r2SCAN+rVV10 run on pristine Co(0001), surface Co atom (bonded to 9 Co, and to Cl of the adsorbate; 0.1 Å above the adsorbate-free surface's top heavy atom; one of 4 alike) beside reacted WOCl4 (split into Cl3OW (on Co) and Cl (on Co)), adsorbate coverage of 1.19 per nm² (remark: other products may be lower) finished: shortest Co–Co bond length = 2.41 angstrom, longest Co–Co bond length = 2.54 angstrom, bond length between surface Co and adsorbate Cl = 2.31 angstrom